Simulation summary

Crystal & System & Functional & Mean distance to the nearest neighbour [Å] & Height between the outermost atoms [Å] & Lattice constant a [Å] & Lattice constant b [Å] & Mean distance from the Sb site to its 3 nearest neighbours [Å] \\
\hline
elemental antimony & nanosheet & DFT-PBE & 2.858 & 2.819 & 4.365 & 4.872 & 2.912 \\